Compound	Symmetry	Method	Result
monoclinic Bi1 Sc4 Se2 Te1	P2/m	r²SCAN	ħω_p 3.22 eV; v_F,rms 4.23 ×10⁵ m/s; figure of merit ρ_0λ 21.5 ×10⁻¹⁶ Ω m²; ω_p,min 2.42 eV; maximum plasma frequency 3.60 eV; ρλ product along the best axis 17.6 ×10⁻¹⁶ Ω m²
cubic Al12 La4 Ni1	Im3̄m	r²SCAN	enthalpy of formation -0.41 eV per atom
C28H22Cl4N2Pt	P-1	r2SCAN+rVV10	energy separation between the two highest valence bands 0.03 eV
triclinic Ag3 O8 Pd3 Rh1	P1̄	HSE06	largest absolute integrated magnetization in any Pd atomic sphere 0.57 Bohr magnetons; largest absolute integrated magnetization in any O atomic sphere 0.13 Bohr magnetons